When a nitrogen atom occupying an oxygen lattice site in ferroelectric orthorhombic HfO<sub>2</sub> (O site with Hf coordination number 4 and average bond distance 2.18 Å, supercell moment 0 μB for charge +5, 1 μB for charge +4, metastable atomic arrangement for charge +5) is calculated with r²SCAN (remark: it has rearranged away from the named sites; one charge is never the lowest (negative U); an unsure charge correction; one charge would lose its carrier to a band; a lower structure may be missing; such values missed their lab check), the accepting-mode phonon energy ħΩ for charge state +5, along the +5/+4 configuration coordinate is 24 meV, the E(q = +4, R<sub>eq</sub> of q = +5) − E(q = +4, R<sub>eq</sub> of q = +4) is 1.14 eV, the Huang-Rhys parameter for charge state +4, from the relaxed geometry of charge state +5 is 33, the accepting-mode phonon energy ħΩ for charge state +4, along the +5/+4 configuration coordinate is 29 meV and the FWHM at 0 K of the luminescence from electron capture by a centre of charge +5 is 0.54 eV.
We ran DD-r²SCAN on a zinc–tin defect pair (Zn<sub>Ga</sub>–Sn<sub>Ga</sub>) in monoclinic GaInO<sub>4</sub>Zn (P2/m) (cation-ordered structure, total magnetic moment 1 μB for q = +1 and 0 μB for q = 0) (remark: such values missed their lab check) and found that its accepting-mode phonon energy ħΩ for charge state +1, along the +1/0 configuration coordinate is 26 meV, its E(q = 0, R<sub>eq</sub> of q = +1) − E(q = 0, R<sub>eq</sub> of q = 0) is 1.31 eV, its Huang-Rhys parameter for charge state 0, from the relaxed geometry of charge state +1 is 39, its accepting-mode phonon energy ħΩ for charge state 0, along the +1/0 configuration coordinate is 30 meV and its FWHM at 0 K of the luminescence from electron capture by a centre of charge +1 is 0.52 eV.
When Ru on Ti's site in tetragonal SrTiO3 (I4/mcm) (net spin 2 μB at charge +2 and 3 μB at charge +1) is calculated with r²SCAN (remark: depends on the cell's size; may include a distortion of the host itself; such values missed their lab check), the accepting-mode phonon energy ħΩ for charge state +2, along the +2/+1 configuration coordinate is 38 meV, the E(q = +1, R<sub>eq</sub> of q = +2) − E(q = +1, R<sub>eq</sub> of q = +1) is 0.69 eV, the Huang-Rhys parameter for charge state +1, from the relaxed geometry of charge state +2 is 13, the accepting-mode phonon energy ħΩ for charge state +1, along the +2/+1 configuration coordinate is 41 meV and the FWHM at 0 K of the luminescence from electron capture by a centre of charge +2 is 0.50 eV.
We ran HISS on an iron atom occupying a magnesium lattice site in MgO (overall spin moment 4 μB when the defect charge is +2, 5 μB when it is +1) (remark: such values missed their lab check) and found that its accepting-mode phonon energy ħΩ for charge state +2, along the +2/+1 configuration coordinate is 59 meV, its E(q = +1, R<sub>eq</sub> of q = +2) − E(q = +1, R<sub>eq</sub> of q = +1) is 1.63 eV, its Huang-Rhys parameter for charge state +1, from the relaxed geometry of charge state +2 is 25, its accepting-mode phonon energy ħΩ for charge state +1, along the +2/+1 configuration coordinate is 60 meV and its FWHM at 0 K of the luminescence from electron capture by a centre of charge +2 is 0.84 eV.